DFT results

Task: estimate the r2SCAN result for the (1 3 1) facet of C₂Sc₂W in #15.
Answer: WF 3.52 eV

Q: What does r2SCAN give for the (2 1 1) facet of AlRu₂Sc in #123?
A: The WF is 4.04 eV.

Q: What does r2SCAN give for the (301) surface of Fe8Ga in I4/mmm?
A: The WF is 4.78 eV.

Task: estimate the r2SCAN result for the (111) surface of NdNiSi2 in Cmcm (no spin).
Answer: WF 4.00 eV

Q: What does r2SCAN give for the (021) surface of CoBe2 in Cmcm (no spin)?
A: The WF is 4.38 eV.

Task: estimate the r2SCAN result for the (1 2 1) facet of La₃Mn₄Sn₄ in #71.
Answer: WF 3.57 eV

Q: What does r2SCAN give for the (21-31) facet of beta-CNb₂ in #162?
A: The WF is 3.70 eV.

Task: estimate the r2SCAN result for the (1 0 1) facet of GaRhY in #62.
Answer: WF 3.07 eV

Q: What does r2SCAN give for the (20-23) surface of CaIn2 in P63/mmc?
A: The WF is 3.72 eV.

Task: estimate the r2SCAN result for the (11-22) facet of OSb₃Zr₅ in #193.
Answer: WF 3.74 eV

Task: estimate the r²SCAN+rVV10 result for the (10-11) facet of InSnTe₂ in #166.
Answer: WF 4.29 eV

Task: estimate the r²SCAN+rVV10 result for the (1 0 3) facet of Bi₃In₅ in #140.
Answer: WF 4.19 eV

Task: estimate the r2SCAN result for the (1 1 0) facet of C₂FY₄ in #74.
Answer: WF 2.53 eV

Task: estimate the r²SCAN+rVV10 result for the (1 0 3) facet of O₂Sc₂Sr in #139.
Answer: WF 2.95 eV

Q: What does PBEsol give for the (1 1 3) facet of Ga₁₆Pd₃Y₄ in #123?
A: The WF is 4.07 eV.

Task: estimate the r2SCAN result for the (0 0 1) facet of Co₂Ge in #62.
Answer: WF 4.64 eV